Simulation summary

| formula | case | method | remark | Mo 3d5/2 chemical shift ΔE_B referenced to Mo with 6 C neighbours in hexacarbonylmolybdenum vapour after adding the work function of the surface without the adsorbate [eV] |
|---|---|---|---|---|
| bare Mo(110) | Mo atom (in Cl4Mo; bonded to 4 Cl, and to 3 Mo of the surface) of the adsorbed product of the step MoCl5 → MoCl4* + Cl*, coverage 0.89 per nm² | PBEsol ΔSCF on r2SCAN+rVV10 geometries | not checked against measurements; the product may have lower forms; less sure for a transition metal in a compound | -2.23 |